Simulation summary

ordered Cd0.5Zn0.5Te (space group P-4m2, No. 115); PET-MAD-S 1.6 (machine-learned potential); volume: 31.7 Å³ per atom
Au4CuIn2Sn (space group Pmm2); PET-OMat-S (machine-learned potential); volume: 20.6 Å³ per atom
ordered GeSe0.5Te0.5 (space group Cm, No. 8), [100]–[010] shear strain: +1.2%; SevenNet-l3i5 (machine-learned potential) (remark: doubtful: a label or description may not fit the structure that was computed); energy relative to the unstrained cell: 0.091 meV/atom; shear stress: 0.091 GPa
Sb2TaNbS8, nanosheet; DFT (PBE) (remark: doubtful: it includes the strain energy of another functional's geometry); formation energy: -0.62 eV per atom
ThNiPb (space group P-62m); r²SCAN+rVV10; volume: 22.4 Å³ per atom
AgNi (space group P4/mmm), +2.4% uniaxial strain along [001], other dimensions held; EAM (force field); energy relative to the unstrained cell: 3.794 meV/atom; uniaxial stress, positive in tension: 3.454 GPa
GePbCSn (space group P3m1, No. 156), at 2 GPa; rev-vdW-DF2; volume: 22.3 Å³ per atom
B31 nickel monosilicide, biaxially strained by +2% in the (001) plane; DFT (PBE); density of states within about 0.2 eV of the Fermi level: 0.262 states/eV per atom; energy relative to the unstrained cell: 9.039 meV/atom; mean in-plane stress, positive in tension: 5.619 GPa